Simulation summary

[r2SCAN meta-GGA] BiMg2AlO6 [C2, No. 5]: ΔHf = -2.25 eV/atom
[r2SCAN+U] Y2Mn3O6 [P-1, No. 2]: ΔHf = -2.77 eV/atom
[r2SCAN meta-GGA] K3FeO4 [P21/m]: ΔHf = -1.61 eV/atom
[r2SCAN meta-GGA] MgMn3Ni4 [Im-3m]: ΔHf = -0.25 eV/atom
[r2SCANh] BaCuSc(CN2)3 [P6_3, No. 173]: ΔHf = -0.64 eV/atom
[DFT (PBE)] BaTa2O6 [Pbam]: ΔHf = -3.01 eV/atom
[r2SCANh] Lu2MgTiO6 [P21/c]: ΔHf = -3.59 eV/atom
[r2SCAN meta-GGA] aluminum tantalate (AlTaO4) [Pbcn, No. 60]: ΔHf = -3.21 eV/atom
[r2SCAN meta-GGA] TmAl2 [Fd-3m]: ΔHf = -0.57 eV/atom
[r2SCAN meta-GGA] Li2ZrWN4 [I-4, No. 82]: ΔHf = -1.05 eV/atom
[r2SCAN+rVV10] Rb2CuTaSe4 [F222, No. 22]: ΔHf = -1.11 eV/atom
[r2SCAN meta-GGA] LiNb3O6 [C2/m]: ΔHf = -2.70 eV/atom